We ran DFT-PBEsol on randomly placed As atoms on Rh sites in Rh [Fm-3m] (2.9 per 100 lattice sites) and found that its typical As–As NN distance is 4.18 Å, its typical shortest As–Rh distance for each As atom is 2.62 Å and its typical Rh–Rh NN distance is 2.66 Å.